{"compound": "hydroxylated monoclinic HfO2(-111), with 2.3 terminal OH and 2.3 bridging OH per nm²", "system": "reaction O-Hf(NEtMe)3* + H2O → O-Hf(NEtMe)2(OH)* + HNEtMe (co-reactant's ligand exchange; following O-H* + Hf(NEtMe)4 → O-Hf(NEtMe)3* + HNEtMe; the grafted Hf is bonded to two O of the surface), 1.31 nm² cell", "method": "rev-vdW-DF2//r2SCAN+rVV10", "remark": "not checked against measurements", "adsorption energy before reaction (negative if bound) [eV]": -1.15, "reaction energy (from the separated reactants to the separated products) [eV]": -0.69, "reaction energy (from the separated reactants to the separated products, at the best site found) [eV]": -0.91, "reaction energy (from the separated reactants to the adsorbed products, before desorption) [eV]": -0.67, "desorption energy of the gaseous product [eV]": -0.01}
{"compound": "a-SiO2 surface, OH coverage 4.1 nm⁻²", "system": "reaction O-SiCl3* + H2O → O-SiCl2(OH)* + HCl (co-reactant's ligand exchange; following O-H* + SiCl4 → O-SiCl3* + HCl; the grafted Si is bonded to one O of the surface), A = 1.45 nm² per surface cell", "method": "ωB97M-V//r2SCAN+rVV10", "remark": "not checked against measurements; one patch of a glass that a learned potential made", "adsorption energy before reaction (negative if bound) [eV]": -0.52, "reaction energy (from the separated reactants to the separated products) [eV]": -0.13, "reaction energy (from the separated reactants to the separated products, at the best site found) [eV]": -0.29, "reaction energy (from the separated reactants to the adsorbed products, before desorption) [eV]": -0.46, "desorption energy of the gaseous product [eV]": 0.32}
{"compound": "Si(100)-(2×1), with one H on each dimer atom", "system": "etch step (*Ge)(*Si)(*SiH)SiF + HF(g) → (*Ge)(*SiH)SiF2 + *SiH (HF breaking the Si-Si back bond; Ge in place of one of the site's Si neighbours), 1.18 nm² cell", "method": "rev-vdW-DF2//r2SCAN+rVV10", "remark": "not checked against measurements", "adsorption energy before reaction (negative if bound) [eV]": -0.34, "reaction energy (from the separated reactants to the product) [eV]": -0.78}
{"compound": "H-terminated Si0.5Ge0.5(100)-(2×1) with one H per dimer atom", "system": "reaction Si-H* + Hf(NMe2)4 → Si-Hf(NMe2)3* + HNMe2 (ligand exchange on a hydrogen-ended surface), A = 1.22 nm² per surface cell", "method": "rev-vdW-DF2//r2SCAN+rVV10", "remark": "not checked against measurements; one random arrangement of the alloy", "adsorption energy before reaction (negative if bound) [eV]": -0.62, "reaction energy (from the separated reactants to the separated products) [eV]": -0.13, "reaction energy (from the separated reactants to the adsorbed products, before desorption) [eV]": -0.37, "desorption energy of the gaseous product [eV]": 0.24}
{"compound": "Ge(100)-(2×1), with one H on each dimer atom", "system": "etch step (*Ge)GeF3 + HCl(g) → *GeH + GeClF3(g) (HCl breaking the last Ge-Ge back bond; once the site has reacted with 2 HF), 1.28 nm² cell", "method": "rev-vdW-DF2//r2SCAN+rVV10", "remark": "not checked against measurements", "adsorption energy before reaction (negative if bound) [eV]": -0.27, "reaction energy (from the separated reactants to the separated products, at the best site found) [eV]": 0.40}
{"compound": "clean a-Al2O3 slab", "system": "reaction SiMe3(NMe2) → SiMe3* + NMe2* (dissociative adsorption), in-plane supercell area of 1.11 nm²", "method": "RPBE//r2SCAN+rVV10", "remark": "not checked against measurements; one patch of a glass that a learned potential made", "adsorption energy before reaction (negative if bound) [eV]": -0.78, "reaction energy (from the separated reactants to the product) [eV]": -0.75, "reaction energy (from the separated reactants to the product, at the best site found) [eV]": -1.33}
{"compound": "(0001) surface of β-Si3N4 with 6.0 NH2 nm⁻² and 6.0 NH nm⁻²", "system": "etch step (*N)2(*NH)Si(NH2) + HF(g) → (*N)(*NH)SiF(NH2) + *NH (HF breaking the Si-N back bond (to *N), with a neighbouring group of the surface as the proton's relay), surface area of 1.50 nm² per cell", "method": "ωB97M-V//r2SCAN+rVV10", "remark": "not checked against measurements", "adsorption energy before reaction (negative if bound) [eV]": -0.62}
{"compound": "4H-SiC(0001) with H on all other sites", "system": "reaction N2(g) → N2* (addition to dangling bonds; one N atom bonds to each site) at two neighbouring top atoms (bare Si and bare Si), A = 0.98 nm² per surface cell", "method": "r2SCAN+rVV10", "remark": "not checked against measurements; its electronic state is in doubt", "adsorption energy before reaction (negative if bound) [eV]": -0.08, "reaction energy (from the separated reactants to the product) [eV]": -0.63}